{"compound": "(010) Pt2RhGe4 surface", "space_group": "C2/m, No. 12", "system": "6.7 Å film", "method": "r2SCAN meta-GGA", "DOS near E_F (about ±0.2 eV) [states/eV per atom]": 0.436}
{"compound": "AlCo3Sc2", "system": "slab model of the (10-10) surface, about 9 Å thick (on the ordered crystal's own axes), with Ni for the outermost Co", "method": "HSE06 hybrid DFT", "DOS near E_F (about ±0.2 eV) [states/eV per atom]": 0.420, "degree of spin polarisation around E_F [%]": 27.85, "maximum spin magnetic moment on a single atom [μ_B]": 1.815}
{"compound": "(110) CoNbTa surface", "space_group": "Fmmm, No. 69", "system": "4.3 Å film", "method": "r2SCAN meta-GGA", "DOS near E_F (about ±0.2 eV) [states/eV per atom]": 1.187}
{"compound": "RhAl2", "space_group": "P-62m", "system": "(10-10) surface, 6.1 Å film", "method": "r2SCAN+SOC", "DOS near E_F (about ±0.2 eV) [states/eV per atom]": 0.419}
{"compound": "(010) In2RuMg surface", "space_group": "Cmcm, No. 63", "system": "10.5 Å film", "method": "HSE06 hybrid DFT", "DOS near E_F (about ±0.2 eV) [states/eV per atom]": 0.282}
{"compound": "(110) W3Nb5 surface", "space_group": "P4/mmm, No. 123", "system": "6.8 Å film", "method": "HSE06 hybrid DFT", "DOS near E_F (about ±0.2 eV) [states/eV per atom]": 0.839}
{"compound": "Sc2As", "space_group": "P-62m", "system": "(10-10) surface, 6.3 Å film", "method": "DFT (PBEsol)", "DOS near E_F (about ±0.2 eV) [states/eV per atom]": 1.197}
{"compound": "(001) rock-salt YS surface", "space_group": "Fm-3m, No. 225", "system": "10.9 Å film", "method": "DFT (PBEsol)", "DOS near E_F (about ±0.2 eV) [states/eV per atom]": 0.488}
{"compound": "WV8", "space_group": "I4/mmm, No. 139", "method": "r2SCAN+SOC", "DOS near E_F (about ±0.2 eV) [states/eV per atom]": 1.481}
{"compound": "CaPdIn2", "space_group": "Cmcm", "system": "(001) surface, 15.5 Å film", "method": "DFT (PBEsol)", "DOS near E_F (about ±0.2 eV) [states/eV per atom]": 0.542}
{"compound": "(110) Pd4RuTi3 surface", "space_group": "P4/mmm, No. 123", "system": "6.7 Å film", "method": "HSE06 hybrid DFT", "DOS near E_F (about ±0.2 eV) [states/eV per atom]": 0.624}
{"compound": "TaNb4Mo5", "space_group": "P4/mmm", "method": "HSE06 hybrid DFT", "DOS near E_F (about ±0.2 eV) [states/eV per atom]": 0.578}